Computed values

We ran HSE06 on r²SCAN geometries on an extra Ir atom in amorphous SiOₓ with x = 1.75 (charge +3, Fermi level at mid-gap, mean over cells' lowest sites) (remark: not checked against measurements; the glass is a bond-switching model) and found that its solution energy relative to a free Ir atom is 1.58 eV.
We ran rev-vdW-DF2 on SiCl4 adsorbed on the Cl-precovered (8.1 nm⁻²), Si-terminated (112) surface of tetragonal MoSi2 (surface cell area 1.24 nm²) (remark: the surface itself rearranges; the layer has a lower arrangement that the search missed; may include a further rebuilding of the surface) and found that its longest Cl-Si bond length in the adsorbate is 2.04 Å.
We ran HSE on a Ga vacancy near the interface between HfO2 and GaN(0001) (6.1 Å into the GaN from interface 1 (Ga-face (0001) GaN against HfO2), site bonded to 4 N) (remark: one site in one model; this method missed its lab check) and found that its thermodynamic charge transition level ε(0/-1) referenced to the GaN valence band maximum is 1.38 eV, its distance below the GaN CBM of the Fermi level at which charge states 0 and -1 have equal formation energy is 1.83 eV, its (0/-1) charge transition level above the a-HfO2 VBM is 2.50 eV and its thermodynamic transition level (0/-1), energy below the conduction band minimum of amorphous HfO2 is 3.05 eV.
We ran r²SCAN on HSE06 geometries on a Nb atom occupying a Hf lattice site neighboring a Sn atom occupying a Hf lattice site in monoclinic hafnium(IV) oxide (charge 0, spin 1/2, about C1 symmetry, nucleus: Hf with 7 O at 2.05 to 2.25 Å, 3.4 Å from the atom with the most spin) and found that its site spin magnetisation (Voronoi-cell integration) is 0.009 electrons.
We ran HSE on N replacing O near the interface of an amorphous Al2O3 layer on amorphous InGa3Zn2O8 (site in the amorphous InGa3Zn2O8 film, 6.3 Å off interface 1, bonds to 1 gallium, 2 indium and 1 zinc) (remark: one site in one model; a metastable level; the glass itself may hold the carrier; not converged with the cell's size; this method missed its lab check; includes rebonding) and found that its charge transition level above the a-InGa3Zn2O8 VBM for 0 → +1, at the fixed geometry of the initial charge state is 0.25 eV, its Franck-Condon relaxation energy in charge state +1 after the vertical transition from 0 is 2.09 eV and its ΔQ (+1/0) is 20.8 amu^½ Å.
When N2H4 on ruthenium(0001) with a chd precoverage of 1.9 per nm² (1.59 nm² cell, chd: 1,3-cyclohexadiene) is calculated with r²SCAN+rVV10//rev-vdW-DF2 (remark: the same calculation in rev-vdW-DF2 missed its lab check on clean surfaces), the ΔE_ads (negative for stable adsorption) is -1.24 eV.
We ran r²SCAN+rVV10 on a loss peak (mostly the C-H stretch of CH3 bonded to N; the higher in wavenumber of 2 such) in the infrared difference spectrum (after less before, reacting groups only, field normal to the surface, 20 cm-1 line width) of the step NMe2* → MeN=CH2* + H* (earlier: NMe2 is adsorbed alone) on pristine Mo(110) slab (cell area 1.1 nm²) (remark: not checked against measurements; the product may have lower forms) and found that its equivalent single-line IR intensity of the bleach (peak-height basis, per cell) is 50 km/mol.
When 2H-WSe2 (P63/mmc) with As on 6.25% of the Se sites (2.0×10²¹ cm⁻³) (bulk layered crystal, periodic array of neutral dopants, at the undoped r2SCAN+rVV10 lattice, no spin-orbit coupling) is calculated with HSE06 on r²SCAN+rVV10 geometries (remark: not checked against measurements; unreliable, as the coarse k-mesh may polarize the carriers falsely), the VBM exchange splitting ΔEex (minority − majority) is 0.183 eV and the energy of the minority-spin conduction band edge relative to the majority-spin edge is 0.016 eV.
We ran r²SCAN on heavily doped AlAs (F-43m) with 3.12% substitution of Al by Cd ([Cd] = 6.8×10²⁰ cm⁻³) (periodic dopants in the neutral charge state, lattice vectors of the r2SCAN-relaxed undoped host, spin-orbit effects omitted) (remark: the same calculation in HSE06 missed its lab check) and found that its optical effective mass of the undoped host at the same hole concentration in the rigid-band approximation is 0.552 m₀ and its unscreened Drude plasma frequency of the pure host with equivalent rigid-band hole doping is 1.31 eV.
When a N atom occupying an O lattice site neighboring a Sc atom occupying a Hf lattice site in ordered Hf0.5Zr0.5O2 [Pc, No. 7] (polar orthorhombic phase, Hf and Zr in alternate (001) planes, charge +3, spin 1/2, on the O site with 2 Hf and 1 Zr at a mean 2.11 Å, about C1 symmetry, nucleus: N with 2 O at 1.34 to 1.35 Å, 1 Sc at 2.29 Å and 1 Hf at 2.30 Å, part of the defect and with the most spin) is calculated with HSE, the principal component of A(¹⁴N) with the smallest absolute value is -1.45 MHz, the intermediate-magnitude principal value of the ¹⁴N hyperfine tensor is -2.88 MHz, the A(¹⁴N) principal value (largest in magnitude) is 103 MHz and the core-polarization contribution to the ¹⁴N isotropic hyperfine coupling constant is -34.7 MHz.
When La on Al's site next to Mg on Al's site in α-Al2O3 [R-3c] (charge 0, spin 1/2, about C1 symmetry, nucleus: Al with 6 O at 1.85 to 1.97 Å, 1.86 Å from the atom with the most spin) is calculated with HSE (remark: the isotropic part lacks core polarization), the isotropic component of the aluminum-27 hyperfine interaction is -11.7 MHz and the b(²⁷Al) = (A∥ − A_iso)/2 is 0.72 MHz.
When V_N + F near the Al2O3/GaN(0001) interface (distance from interface 2 6.2 Å, within GaN, (000-1) N-face in contact with Al2O3) is calculated with HISS (remark: one site in one model; not checked against measurements), the binding energy of F relative to a free F atom (positive if bound), charge state +2 before and after binding is 6.50 eV, the binding energy of F relative to a free F atom (positive if bound), charge state +1 before and after binding is 3.94 eV, the binding energy of F relative to a free F atom (positive if bound), charge state 0 before and after binding is 4.61 eV, the F binding energy Eb (free-atom reference, EF at the GaN VBM, positive = bound) is 5.68 eV, the energy cost of removing the bound F as a free atom with EF at mid-gap of GaN is 5.23 eV and the fluorine binding energy referenced to the isolated atom in the n-type limit (Fermi energy at the CBM of GaN, positive if favorable) is 4.16 eV.
When the reaction Ru(acac)2(CO)2(g) + 3 [AlH(CH3)2]2(g) → RuAl6(s) + 2 CH3CCC(CH3)O(g) + 2 CO(g) + H2(g) + 10 CH3(g) + 2 CH4(g) + 2 H2O(g) (acac: acetylacetonate) is calculated with ωB97M-V with measured sublimation enthalpies and rev-vdW-DF2's formation energy of the solid (remark: this method missed its lab check), the ΔH(298 K) of reaction is 20.81 eV.
When the etch step (*NH)2(*O)SiF + HF(g) + NH3(g) → (*NH)2SiF2 + *OH + NH3(g) (HF breaking the Si-O back bond, with NH3 as the proton's relay) on amorphous Si2N2O with surface concentrations [NH2] = 1.7 nm⁻², [OH] = 3.4 nm⁻² and [NH] = 3.4 nm⁻² (on the Si atom starting with Si–F (1.59 Å), Si–O (1.64 Å) and Si–N (1.69, 1.71 Å) bonds, rupture of the 1.64 Å bond, 1.18 nm² per cell) is calculated with HSE06-D3(BJ)//r²SCAN+rVV10 (remark: r2SCAN+rVV10 missed its lab check on barriers; a proton is already shared or passed in the adsorbed state; its edge-sharing tetrahedra may be unusually reactive; one patch of a glass that a learned potential made; one site of one small amorphous model; the surface is metastable, as it has a lower form), the Ea (from the adsorbed state) is 1.29 eV.
When the gas-phase ligand exchange ZrF4 + GeH4 → ZrHF3 + GeH3F is calculated with collision-limit rate theory on PW6B95-D3(BJ)//ωB97X-D3(BJ) (remark: not checked against measurements; no saddle was found, and the real rate may be far lower), the log10 k∞ at 100 °C (upper limit, k∞ in cm³ molecule⁻¹ s⁻¹) is -31.4, the log10 k∞ at 200 °C (upper limit, k∞ in cm³ molecule⁻¹ s⁻¹) is -26.4, the log10 k∞ at 300 °C (upper limit, k∞ in cm³ molecule⁻¹ s⁻¹) is -23.2 and the log10 k∞ at 400 °C (upper limit, k∞ in cm³ molecule⁻¹ s⁻¹) is -20.9.
When an O atom (bonded to 4 Zn; 3.08 Å from the defect) at an O vacancy holding one H (charge +1; as H on metal; the missing O was bonded to 5 Zn; nearest metals Zn at 2.1 Å, Zn at 2.1 Å, Zn at 2.4 Å, Zn at 2.4 Å and Zn at 2.8 Å) in amorphous ternary oxide containing gallium and zinc in a mole ratio of 1 to 5 is calculated with r²SCAN (remark: such values missed their lab check; a learned potential made the glass), the ¹⁷O C_Q is -3.18 MHz and the EFG tensor asymmetry is 0.82.